DFT results

## SiO2(101) surface in the α-cristobalite phase with a silanol number of 4.9 OH/nm² (single silanols), etch step (*O)3Si(CF3) + HF(g) → (*O)3SiF + CHF3(g) (HF replacing CF3), periodic slab with a lateral area of 1.63 nm²
HSE06-D3(BJ)//r2SCAN+rVV10 results
remark: r2SCAN+rVV10 missed its lab check on barriers
activation barrier (from the adsorbed state): 2.58 eV
transition-state energy (relative to the separated reactants): 1.92 eV
reverse barrier (from the adsorbed products): 3.94 eV

## gaseous Ru(OAc)3⁺, triplet, cation of: tris(acetato)ruthenium
ωB97X-D3(BJ) results
Hirshfeld charge on the Ru atom: 0.85 e
least positive Hirshfeld charge on one acetato ligand: 0.04 e
most positive Hirshfeld charge on one acetato ligand: 0.06 e
Hirshfeld spin population on the Ru atom: 1.62
lowest Hirshfeld spin population on one acetato ligand: 0.11
highest Hirshfeld spin population on one acetato ligand: 0.14

## the gas-phase reaction Si(OCH3)3(CH2CH2CH3) + Si(NH2)4 → Si(NH2)(OCH3)2(CH2CH2CH3) + Si(NH2)3(OCH3), second reactant: a molecular model of an amino group; surface modeled: silicon nitride
PBE0-D3(BJ)//ωB97X-D3(BJ) results
remark: not checked against measurements; a lower saddle may exist
transition-state enthalpy at 298 K (relative to the separated reactants, singlet path, step 1 of 2): 67.1 kJ/mol

## amorphous HfO2 with 6.7 OH groups/nm², C atom (bonded to 3 H and N; one of 8 alike) of intact adsorbed Zr(NMe2)4, θ = 0.84 nm⁻²
r2SCAN on r2SCAN+rVV10 geometries results
remark: one small patch, and a learned potential made the glass; at best metastable, as a reacted form is lower; a bond of the surface opens
Bader charge of C (ground state): 0.42 e
Bader charge of C (with the core hole, counting its charge): -0.73 e
adsorbate's gain of Bader electrons with the core hole (which overstates the charge transfer): 0.12
range of the initial-state C 1s shifts over the like atoms (highest less lowest): 0.49 eV

## Ru(0001), with a quarter layer of O in hcp hollows (2×2), surface O atom (bonded to 3 Ru, and to Ta of the adsorbate; 0.1 Å above the adsorbate-free surface's top heavy atom) beside intact adsorbed TaF5, coverage 0.99 per nm²
PBEsol ΔSCF on r2SCAN+rVV10 geometries results
remark: its lab check passed, but had no case like this
core-level O 1s binding energy (from the Fermi level, calibrated to one measured line): 530.88 eV

## 7-cation-layer α-Al2O3(01-12) slab (corundum, R-3c) in vacuum, Miller indices referred to a 4.8 × 4.8 × 13.0 Å cell, clean surface
r2SCAN+rVV10 results
remark: not checked against measurements
mean bond length of O bound to 2 cations (at the face with the higher vacuum level): 1.71 Å
mean Bader charge of O bound to 2 cations (at the face with the higher vacuum level): -1.60 e
mean bond length of O bound to 3 cations (at the face with the higher vacuum level): 1.81 Å
mean Bader charge of O bound to 3 cations (at the face with the higher vacuum level): -1.66 e

## gas-phase reaction Sc(NMe2)3 → ScH(NMe2)2 + MeN=CH2
r2SCAN-D4//PBE0-D3(BJ) results
remark: not checked against measurements; the saddle lies below the separated products
activation enthalpy at 298 K (one step): 106.3 kJ/mol

## free-standing monolayer 1H-MoS2 with three empty S columns encircling one ring and one adsorbed Cu atom, as-landed position, N_sheet = 75 with PBC
HSE06+rVV10 on r2SCAN+rVV10 geometries results
highest filled level relative to the vacuum (on the atom's side): -5.89 eV
lowest empty level relative to the vacuum (on the atom's side): -5.10 eV

## amorphous In-Zn-O with In:Zn = 1:2, In atom (bonded to 5 O; 2.71 Å from the defect) at interstitial H (charge +1; as a hydroxyl; nearest metals Zn at 2.5 Å, In at 2.5 Å, In at 2.7 Å, In at 2.7 Å and In at 2.8 Å)
r2SCAN results
remark: not checked against measurements; a learned potential made the glass; without the cell's charged background, about 0.2 eV higher per unit of positive charge; with the core hole its sign may differ
initial-state In 1s binding-energy shift (relative to its element's mean in the defect-free film): 0.38 eV
initial-state In 1s binding-energy shift (relative to the same atom without the defect): 0.13 eV

## InGaZnO4:Se (R3m, 2.78% substitution on the O site, [Se] = 1.4×10²¹ cm⁻³), crystal with Ga and Zn in separate layers, periodic array of neutral dopants, site beside 1 Ga and 3 Zn, at the undoped r2SCAN lattice, site symmetry m, no spin-orbit coupling
TASK on r2SCAN geometries results
remark: not checked against measurements; another form is close in energy, and other methods may prefer it
calculated gap between the doped cell's filled and empty bands (at the sampled k-points): 2.245 eV

## monoclinic IGZO (InGaZnO4) in P2/m, vacant gallium site neighboring a tungsten-on-indium substitution (Va_{Ga}–W_{In}), Ga and Zn ordered in rows, charge +1, spin 1/2, on the In site with 6 O at a mean 2.19 Å, about C1 symmetry, nucleus: O with 2 Zn at 1.96 to 1.97 Å and 1 Ga at 2.15 Å, with the most spin
PBEsol on HSE06 geometries results
remark: not fully relaxed
isotropic ¹⁷O hyperfine coupling a: -19.9 MHz
axial ¹⁷O hyperfine coupling b (A∥ = a + 2b): -79.5 MHz
quadrupole coupling eQVzz/h of ¹⁷O: -7.28 MHz
net spin on the atom (in its Voronoi cell): 0.555 electrons

## the gas-phase reaction TaCl4I → TaCl3I + Cl
a collision-limit estimate on r2SCAN-D4//PBE0-D3(BJ) results
remark: not checked against measurements
log10 of an upper bound on the high-pressure rate constant in s⁻¹ (200 °C): -22.0
log10 of an upper bound on the high-pressure rate constant in s⁻¹ (300 °C): -15.1
log10 of an upper bound on the high-pressure rate constant in s⁻¹ (400 °C): -10.3

## the gas-phase dissociation IrMe(CO)2⁻ → Ir(CO)2 + CH3⁻
ωB97M-V//ωB97X-D3(BJ) results
remark: not checked against measurements
dissociation energy at 0 K: 3.76 eV

## cubic strontium titanium oxide, arsenic in an interstitial position (As_{i})
DD-RSH-CAM results
remark: a lower state may be missing; an unsure finite-size correction; this method missed its lab check
transition level above valence band (+5/+3): 2.30 eV
transition level below conduction band (+5/+3): 1.96 eV

## amorphous In-Zn-O with In:Zn = 1:3, O atom (bonded to 4 Zn; 3.99 Å from the defect) at interstitial H (charge +1; as a hydroxyl; nearest metals Zn at 2.3 Å, Zn at 2.3 Å, Zn at 2.5 Å, Zn at 2.5 Å and In at 2.6 Å)
LAK on r2SCAN geometries results
remark: such values missed their lab check; a learned potential made the glass
quadrupole coupling C_Q of ¹⁷O: 2.95 MHz

## interfacial Ag in the coincidence cell of Cu(111) on Ta-terminated trigonal Ta2N(0001), one solute per 0.72 nm² of interface, lattice-matched at 13:9 surface cells with a 13.9° twist, mismatch strain of -1.2% and -1.2% taken up by Ta2N
r2SCAN results
remark: this method missed its lab check; an idealized interface, with no sites tried inside the Ta2N; the conductor would break within itself first
Rice-Wang change in the work of separation per solute atom (negative if embrittling) (solute on the Ta2N fracture surface): -0.59 eV
change in the work of separation per area (solute on the Ta2N fracture surface): -0.13 J/m²

## amorphous In-Ga-Zn-O (In:Ga:Zn = 5:1:3), O atom (bonded to 2 In and 1 Zn at 1.98 to 2.12 Å), no defects, quench #4
LAK on r2SCAN geometries results
remark: such values missed their lab check; a learned potential made the glass
quadrupole coupling C_Q of ¹⁷O: 5.17 MHz

## the reaction RuCl4* + H* → RuCl3* + HCl* on Al-terminated RuAl(100)
harmonic transition-state theory on rev-vdW-DF2 results
remark: this method missed its lab check on barriers; a bond is so stretched that an adsorbate may be little more than its pieces; only an estimate, as no saddle converged
log10 of the backward rate constant in s⁻¹ (300 °C, per site at unit coverages): 3.0

## β-silicon nitride in P6_3/m, carbon in an interstitial position (C_{i}), charge +3, Cs symmetry, local vibrational mode: the 2nd highest of 3
PBEsol at r2SCAN's lattice results
harmonic wavenumber: 1214 cm-1

## bare TiN(100) slab, reaction MoF6 → MoF6* (between the inhibitors) at a full inhibitor layer of aniline (bound by aniline → C6H6N* + ½ H2; 4.5 per nm²), less one molecule per cell,, lateral cell area: 1.78 nm²
optB88-vdW//r2SCAN+rVV10 results
remark: not checked against measurements
reaction energy (from the separated reactants to the adsorbed products): -3.97 eV

## reaction AlH3(N(CH3)3)* → AlH2(N(CH3)3)* + H* on Al-terminated θ-CuAl2(001) precovered with 2.2 dmap per nm², 1.83 nm² cell, dmap: 1-dimethylamino-2-propoxide
RPBE//rev-vdW-DF2 results
remark: the saddle has no imaginary mode on a rigid slab; the surface itself rearranges; the clean surface's cell may differ in width
energy of the transition state less that on the clean surface, both relative to the gas: 1.56 eV

## aluminum nitride (AlN) in P6_3mc, ordered alloy with Sc substituting for 1 of 8 Al atoms, wurtzite phase, neutral Al7ScN8 cell with P3m1 symmetry, under uniaxial tensile stress in the [0001] direction
RPBE results
true tensile stress (at 1% tensile strain): 2.50 GPa
true tensile stress (at 2.5% tensile strain): 6.43 GPa
true tensile stress (at 5% tensile strain): 13.1 GPa
true tensile stress (at 7.5% tensile strain): 19.5 GPa
true tensile stress (at 10% tensile strain): 25.1 GPa
true tensile stress (at 12.5% tensile strain): 29.1 GPa

## NbSi2 in P6222, off-center Si on Nb's site
r2SCAN + dilute-defect thermodynamics results
remark: not checked against measurements
effective formation energy at low temperature (stoichiometric crystal): 3.32 eV

## lone Sc atom on a substrate-free pristine 1H-MoTe2 single layer, at the relaxed adatom position
r2SCAN+rVV10 results
Bader charge of Sc: 1.03 e
Hirshfeld moment of Sc: 1.41 μB
net spin moment: 3 μB
shortest Sc-Te distance: 2.83 Å